DFT results

## Sc2In3AlN6 in #12
r2SCAN+D3(BJ) results
ΔEf: -0.92 eV/atom